Formula & Case & Functional & Remark & Core-level Ru 3d5/2 binding energy (from the Fermi level, calibrated to one measured line) [eV] & Core-level Ru 3d5/2 binding-energy shift (relative to the substrate's own line) [eV] \\
\hline
O-precovered Ru(0001) (0.25 ML, hcp sites, 2×2) & surface Ru atom (bonded to O and 9 Ru, and to Cl of the adsorbate; 1.1 Å below the adsorbate-free surface's top heavy atom; one of 2 alike) beside reacted SnCl4 (split into Cl3Sn (on O and Ru) and Cl (on Ru)), coverage = 0.99/nm2 & RPBE ΔSCF on r²SCAN+rVV10 geometries & its lab check passed, but had no case like this; other products may be lower & 280.13 & 0.13 \\